DFT results

Crystal	Space group	Functional	Theoretical smallest direct band-gap energy Eg,dir [eV]	Theoretical band gap with SOC [eV]
orthorhombic CsLi2As	Pmmn	HSE	1.42	1.42